compound	space group	system	functional	theoretical energy band gap [eV]	measured
Sr3PbO4	Amm2	-	HSE06	2.75	-
VAsO5	P4/nmm	on the lattice of VPO5	MN12-SX	3.93	-
InAl2N3	P3m1	uniaxial strain ∥ [0001]: +2%, transverse dimensions constant	GLLB-SC	2.11	-
BeCd2Te3	Cmc21	-	HSE06	2.26	-
Fe3Ge	Fm-3m	-1.2% uniaxial strain along [111]	BEEF-vdW	0.00	-
3R-WS2	R3m	+2.4% shear strain between [11-20] and [1-100]	GFN1-xTB (tight binding)	1.82	unstrained WS2 (3R, R3m): optical gap = 2.07 eV
BaNi2Al2	C2/m	same cell size and shape as BaNi2Ga2	HSE06	0.00	-
ScPdNi4	F-43m	uniaxially strained by +1.5% along [110]	GGA-PBEsol	0.00	-
ordered CaS0.25Se0.75	Cmmm	-	HSE06	3.07	-
HfNiBi	F-43m	ε_biax = -3% in the (110) plane	SCAN	0.00	-
Ba3MoO6	C2/m	(010) biaxial strain, ε∥ = +2%, ε⊥ = 0	SCAN+rVV10	2.29	-
ScZrIr2	Fm-3m	-	HSE06	0.00	-